crystal & system & method & result \\
\hline
clean Co(0001) single-crystal surface & ordered monolayer of the alcohol C8H18O (R-OH → RO* + ½ H2, R = octyl), 3.81 molecules per nm², 1 per cell & rev-vdW-DF2 & N$_{gauche}$ in the tails 0 per cell; average number of bonds between adsorbate and surface, N$_b$ 3 per molecule; mean d(O_mol–Co_surf) 2.00 Å \\
clean Cu(111) single-crystal surface & ordered monolayer of the alcohol C4H10O (R-OH → RO* + ½ H2, R = butyl), 4.55 molecules per nm², 1 per cell & rev-vdW-DF2 & N$_{gauche}$ in the tails 0 per cell; average number of bonds between adsorbate and surface, N$_b$ 3 per molecule; mean d(O_mol–Cu_surf) 2.04 Å \\